DFT results

Conduction electrons in GeSb2Se4 (R3m) was studied in r2SCAN with spin–orbit coupling (remark: The undoped crystal's own electrons and holes change the coefficient by 10 μV/K or more up to 10¹⁹ per cm³ at 300 K, up to 10²⁰ at 600 K and up to 10²⁰ at 900 K, and the second set's often at heavier doping and lower temperature too. Those values, of which some even have their sign reversed, hang on the gap, and on giving electrons and holes the same relaxation time. r2SCAN usually makes a gap too narrow. HSE06 gives these bands a gap of 0.08 eV), where its Seebeck coefficient at 900 K (doping 1e+18 per cm³) equals -6 μV/K, its Seebeck coefficient at 900 K (doping 1e+19 per cm³) equals -25 μV/K, its Seebeck coefficient at 900 K (doping 1e+20 per cm³) equals -148 μV/K and its Seebeck coefficient at 900 K (doping 1e+21 per cm³) equals -98 μV/K.
Within r2SCAN with spin–orbit coupling, positive charge carriers (holes) in Cr2GaNaO8 (C2/m) is found to have a Seebeck coefficient at 900 K (doping 1e+18 per cm³) of 791 μV/K, a Seebeck coefficient at 900 K (doping 1e+19 per cm³) of 592 μV/K, a Seebeck coefficient at 900 K (doping 1e+20 per cm³) of 394 μV/K and a Seebeck coefficient at 900 K (doping 1e+21 per cm³) of 196 μV/K.
Conduction electrons in MgBa2P2 (Ibam) was studied in HSE06 with spin–orbit coupling, where its Seebeck coefficient at 900 K (doping 1e+18 per cm³) equals -550 μV/K, its Seebeck coefficient at 900 K (doping 1e+19 per cm³) equals -355 μV/K, its Seebeck coefficient at 900 K (doping 1e+20 per cm³) equals -185 μV/K and its Seebeck coefficient at 900 K (doping 1e+21 per cm³) equals -100 μV/K.
Conduction electrons in Rb3HSe2O8 (C2/c) was studied in HSE06 with spin–orbit coupling, where its Seebeck coefficient at 900 K (doping 1e+18 per cm³) equals -554 μV/K, its Seebeck coefficient at 900 K (doping 1e+19 per cm³) equals -357 μV/K and its Seebeck coefficient at 900 K (doping 1e+20 per cm³) equals -172 μV/K.
Within r2SCAN with spin–orbit coupling, holes in Ga3AlN4 (P-43m) is found to have a Seebeck coefficient at 900 K (doping 1e+18 per cm³) of 805 μV/K, a Seebeck coefficient at 900 K (doping 1e+19 per cm³) of 606 μV/K, a Seebeck coefficient at 900 K (doping 1e+20 per cm³) of 409 μV/K and a Seebeck coefficient at 900 K (doping 1e+21 per cm³) of 216 μV/K.
Within r2SCAN with spin–orbit coupling, conduction electrons in wurtzite BeTe is found to have a Seebeck coefficient at 900 K (doping 1e+18 per cm³) of -744 μV/K, a Seebeck coefficient at 900 K (doping 1e+19 per cm³) of -546 μV/K, a Seebeck coefficient at 900 K (doping 1e+20 per cm³) of -350 μV/K and a Seebeck coefficient at 900 K (doping 1e+21 per cm³) of -168 μV/K.
Within r2SCAN with spin–orbit coupling, conduction electrons in Ni3Ti-type Pt3Hf (remark: The undoped crystal's own electrons and holes change the coefficient by 10 μV/K or more up to 10²¹ per cm³ at 300 K, up to 10²¹ at 600 K and up to 10²¹ at 900 K, and the second set's often at heavier doping and lower temperature too. Those values hang on the overlap, and on giving electrons and holes the same relaxation time. HSE06 gives these bands no gap) is found to have a Seebeck coefficient at 900 K (doping 1e+18 per cm³) of -1 μV/K, a Seebeck coefficient at 900 K (doping 1e+19 per cm³) of -2 μV/K, a Seebeck coefficient at 900 K (doping 1e+20 per cm³) of -4 μV/K and a Seebeck coefficient at 900 K (doping 1e+21 per cm³) of -16 μV/K.
Conduction electrons in YAsSe (Pnma) was studied in r2SCAN with spin–orbit coupling (remark: The undoped crystal's own electrons and holes change the coefficient by 10 μV/K or more up to 10¹⁹ per cm³ at 300 K, up to 10¹⁹ at 600 K and up to 10²⁰ at 900 K, and the second set's often at heavier doping and lower temperature too. Those values hang on the gap, and on giving electrons and holes the same relaxation time. r2SCAN usually makes a gap too narrow. HSE06 gives these bands a gap of 0.10 eV), where its Seebeck coefficient at 900 K (doping 1e+18 per cm³) equals -118 μV/K, its Seebeck coefficient at 900 K (doping 1e+19 per cm³) equals -130 μV/K, its Seebeck coefficient at 900 K (doping 1e+20 per cm³) equals -154 μV/K and its Seebeck coefficient at 900 K (doping 1e+21 per cm³) equals -62 μV/K.
Within HSE06 with spin–orbit coupling, conduction electrons in InZnON (Pmc21) is found to have a Seebeck coefficient at 900 K (doping 1e+18 per cm³) of -386 μV/K, a Seebeck coefficient at 900 K (doping 1e+19 per cm³) of -200 μV/K and a Seebeck coefficient at 900 K (doping 1e+20 per cm³) of -71 μV/K.
Within r2SCAN with spin–orbit coupling, positive charge carriers (holes) in hexagonal antiperovskite Ba3SbN (remark: The undoped crystal's own electrons and holes change the coefficient by 10 μV/K or more up to 10¹⁸ per cm³ at 900 K, and the second set's often at heavier doping and lower temperature too. Those values hang on the gap, and on giving electrons and holes the same relaxation time. r2SCAN usually makes a gap too narrow. HSE06 gives these bands a gap of 1.30 eV) is found to have a Seebeck coefficient at 900 K (doping 1e+18 per cm³) of 537 μV/K, a Seebeck coefficient at 900 K (doping 1e+19 per cm³) of 363 μV/K, a Seebeck coefficient at 900 K (doping 1e+20 per cm³) of 198 μV/K and a Seebeck coefficient at 900 K (doping 1e+21 per cm³) of 106 μV/K.
Positive charge carriers (holes) in Ba4Si2Te5Se3 (P1) was studied in HSE06 with spin–orbit coupling, where its Seebeck coefficient at 900 K (doping 1e+18 per cm³) equals 616 μV/K, its Seebeck coefficient at 900 K (doping 1e+19 per cm³) equals 419 μV/K, its Seebeck coefficient at 900 K (doping 1e+20 per cm³) equals 230 μV/K and its Seebeck coefficient at 900 K (doping 1e+21 per cm³) equals 77 μV/K.
Positive charge carriers (holes) in AgLaBaSeS2 (Cmcm) was studied in r2SCAN with spin–orbit coupling, where its Seebeck coefficient at 900 K (doping 1e+18 per cm³) equals 718 μV/K, its Seebeck coefficient at 900 K (doping 1e+19 per cm³) equals 520 μV/K, its Seebeck coefficient at 900 K (doping 1e+20 per cm³) equals 326 μV/K and its Seebeck coefficient at 900 K (doping 1e+21 per cm³) equals 152 μV/K.
Holes in BiAl2Se4 (P4/nnc) was studied in HSE06 with spin–orbit coupling, where its Seebeck coefficient at 900 K (doping 1e+18 per cm³) equals 793 μV/K, its Seebeck coefficient at 900 K (doping 1e+19 per cm³) equals 594 μV/K, its Seebeck coefficient at 900 K (doping 1e+20 per cm³) equals 396 μV/K and its Seebeck coefficient at 900 K (doping 1e+21 per cm³) equals 196 μV/K.
Holes in Ca2P2O7·2H2O (P-1) was studied in r2SCAN with spin–orbit coupling (remark: The holes are so heavy that they may hop rather than move in bands, which the calculation assumes), where its Seebeck coefficient at 900 K (doping 1e+18 per cm³) equals 825 μV/K, its Seebeck coefficient at 900 K (doping 1e+19 per cm³) equals 626 μV/K, its Seebeck coefficient at 900 K (doping 1e+20 per cm³) equals 428 μV/K and its Seebeck coefficient at 900 K (doping 1e+21 per cm³) equals 228 μV/K.
Within HSE06 with spin–orbit coupling, holes in Cs2LiAl3F12 (R-3m) (remark: The holes are so heavy that they may hop rather than move in bands, which the calculation assumes) is found to have a Seebeck coefficient at 900 K (doping 1e+18 per cm³) of 935 μV/K, a Seebeck coefficient at 900 K (doping 1e+19 per cm³) of 737 μV/K, a Seebeck coefficient at 900 K (doping 1e+20 per cm³) of 538 μV/K and a Seebeck coefficient at 900 K (doping 1e+21 per cm³) of 340 μV/K.
Conduction electrons in SrF4 (C2/m) was studied in r2SCAN with spin–orbit coupling (remark: The electrons are so heavy that they may hop rather than move in bands, which the calculation assumes), where its Seebeck coefficient at 900 K (doping 1e+18 per cm³) equals -895 μV/K, its Seebeck coefficient at 900 K (doping 1e+19 per cm³) equals -696 μV/K, its Seebeck coefficient at 900 K (doping 1e+20 per cm³) equals -498 μV/K and its Seebeck coefficient at 900 K (doping 1e+21 per cm³) equals -297 μV/K.
Conduction electrons in ordered SnSe0.2S0.8 (C2/m) was studied in r2SCAN with spin–orbit coupling (remark: The undoped crystal's own electrons and holes change the coefficient by 10 μV/K or more up to 10¹⁹ per cm³ at 300 K, up to 10²⁰ at 600 K and up to 10²⁰ at 900 K, and the second set's often at heavier doping and lower temperature too. Those values hang on the gap, and on giving electrons and holes the same relaxation time. r2SCAN usually makes a gap too narrow. HSE06 gives these bands a gap of 0.13 eV), where its Seebeck coefficient at 900 K (doping 1e+18 per cm³) equals -21 μV/K, its Seebeck coefficient at 900 K (doping 1e+19 per cm³) equals -40 μV/K, its Seebeck coefficient at 900 K (doping 1e+20 per cm³) equals -141 μV/K and its Seebeck coefficient at 900 K (doping 1e+21 per cm³) equals -71 μV/K.
Conduction electrons in Cu2S (P43212) was studied in r2SCAN with spin–orbit coupling (remark: The undoped crystal's own electrons and holes change the coefficient by 10 μV/K or more up to 10¹⁸ per cm³ at 900 K, and the second set's often at heavier doping and lower temperature too. Those values hang on the gap, and on giving electrons and holes the same relaxation time. r2SCAN usually makes a gap too narrow. HSE06 gives these bands a gap of 1.73 eV), where its Seebeck coefficient at 900 K (doping 1e+18 per cm³) equals -445 μV/K, its Seebeck coefficient at 900 K (doping 1e+19 per cm³) equals -319 μV/K, its Seebeck coefficient at 900 K (doping 1e+20 per cm³) equals -172 μV/K and its Seebeck coefficient at 900 K (doping 1e+21 per cm³) equals -110 μV/K.
Positive charge carriers (holes) in monoclinic YK3F6 was studied in r2SCAN with spin–orbit coupling (remark: The holes are so heavy that they may hop rather than move in bands, which the calculation assumes), where its Seebeck coefficient at 900 K (doping 1e+18 per cm³) equals 916 μV/K, its Seebeck coefficient at 900 K (doping 1e+19 per cm³) equals 718 μV/K, its Seebeck coefficient at 900 K (doping 1e+20 per cm³) equals 520 μV/K and its Seebeck coefficient at 900 K (doping 1e+21 per cm³) equals 322 μV/K.
Within HSE06 with spin–orbit coupling, positive charge carriers (holes) in SnIn2ZnP4 (I-42m) is found to have a Seebeck coefficient at 900 K (doping 1e+18 per cm³) of 677 μV/K, a Seebeck coefficient at 900 K (doping 1e+19 per cm³) of 479 μV/K, a Seebeck coefficient at 900 K (doping 1e+20 per cm³) of 286 μV/K and a Seebeck coefficient at 900 K (doping 1e+21 per cm³) of 118 μV/K.
Within HSE06 with spin–orbit coupling, electrons in MgGa2Se2S2 (R-3m) is found to have a Seebeck coefficient at 900 K (doping 1e+18 per cm³) of -436 μV/K, a Seebeck coefficient at 900 K (doping 1e+19 per cm³) of -248 μV/K and a Seebeck coefficient at 900 K (doping 1e+20 per cm³) of -126 μV/K.
Within HSE06 with spin–orbit coupling, positive charge carriers (holes) in AlCd2AgSe4 (I-42m) is found to have a Seebeck coefficient at 900 K (doping 1e+18 per cm³) of 756 μV/K, a Seebeck coefficient at 900 K (doping 1e+19 per cm³) of 558 μV/K, a Seebeck coefficient at 900 K (doping 1e+20 per cm³) of 362 μV/K and a Seebeck coefficient at 900 K (doping 1e+21 per cm³) of 180 μV/K.
Within r2SCAN with spin–orbit coupling, conduction electrons in AlMg2SbO6 (R3) is found to have a Seebeck coefficient at 900 K (doping 1e+18 per cm³) of -528 μV/K, a Seebeck coefficient at 900 K (doping 1e+19 per cm³) of -332 μV/K and a Seebeck coefficient at 900 K (doping 1e+20 per cm³) of -152 μV/K.
Within HSE06 with spin–orbit coupling, positive charge carriers (holes) in AgNO3 (R3m) is found to have a Seebeck coefficient at 900 K (doping 1e+18 per cm³) of 856 μV/K, a Seebeck coefficient at 900 K (doping 1e+19 per cm³) of 658 μV/K, a Seebeck coefficient at 900 K (doping 1e+20 per cm³) of 460 μV/K and a Seebeck coefficient at 900 K (doping 1e+21 per cm³) of 263 μV/K.